Computed values

According to HSE06, ordered CuIn0.5Al0.5S1.5Te0.25Se0.25 (space group P1, no. 1) (at 0.5 GPa) has a maximum first-shell bond length around sulfur of 2.500 angstrom and a ΔV/V_0 of -0.397 %.

According to PBEsol, Cu2CoSnS4 (space group Fmm2, no. 42) has a maximum first-shell bond length around sulfur of 2.477 angstrom.

At the r2SCAN level, ZnCdHg4S2Se4 (space group Cm, no. 8) (+4.5% isotropic strain within the (100) plane) shows a maximum first-shell bond length around sulfur of 2.638 angstrom and a strain component in the direction normal to (100) of -4.722 %.

At the r2SCAN level, AgCNS (space group C2/c, no. 15) (+1.5% [100] uniaxial strain) shows a maximum first-shell bond length around sulfur of 1.639 angstrom and a mean ε_trans of -0.567 %.

According to r2SCAN, PbGe2SSe2 (space group Imm2) (at 4 GPa) has a maximum first-shell bond length around sulfur of 2.829 angstrom and a ΔV/V_0 of -8.571 %.

According to r2SCAN+D3(BJ), C28H26N4S4 (space group P-1, no. 2) (at 1.5 GPa) has a maximum first-shell bond length around sulfur of 1.749 angstrom and a ΔV/V_0 of -9.536 %.

According to HSE06+D3, C2H4S2 (space group Pna21, no. 33) (at 1.5 GPa) has a maximum first-shell bond length around sulfur of 1.629 angstrom and a ΔV/V_0 of -14.25 %.

According to r2SCAN+D3(BJ), C3H3BrN2S3 (space group P21/m, no. 11) (-1% isotropic strain within the (001) plane) has a maximum first-shell bond length around sulfur of 1.801 angstrom.

At the HSE06 level, wurtzite-stannite Cu2CdGeS4 (-1% isotropic strain within the (010) plane) shows a maximum first-shell bond length around sulfur of 2.547 angstrom and a strain component in the direction normal to (010) of 0.999 %.

According to HSE06, ordered PtSe0.125S0.875 (space group P1, no. 1) (-1.6% [010] uniaxial strain) has a maximum first-shell bond length around sulfur of 2.371 angstrom and a mean ε_trans of 0.545 %.

At the HSE06+D3 level, HfS3 (space group Cmcm, no. 63) (-1% isotropic strain within the (010) plane) shows a maximum first-shell bond length around sulfur of 2.673 angstrom and a strain component in the direction normal to (010) of 0.432 %.

According to r2SCAN, SrAg2GeS2Se2 (space group P1, no. 1) (-3% isotropic strain within the (010) plane) (remark: doubtful: the result may have an error that comes from the set-up or the analysis) has a maximum first-shell bond length around sulfur of 2.883 angstrom.

According to HSE06+D3, ZrSn2S2Se4 (space group Cm, no. 8) (at 1 GPa) has a maximum first-shell bond length around sulfur of 2.646 angstrom and a ΔV/V_0 of -4.511 %.

According to r2SCAN, Cu2ZnGeSTe3 (space group Amm2, no. 38) has a maximum first-shell bond length around sulfur of 2.439 angstrom.

At the r2SCAN+D3(BJ) level, WTiSSe3 (space group C2/m, no. 12) (at 1 GPa) shows a maximum first-shell bond length around sulfur of 2.489 angstrom and a ΔV/V_0 of -2.248 %.

According to HSE06+D3, C8H6N2O2S4 (space group P-1) has a maximum first-shell bond length around sulfur of 1.743 angstrom.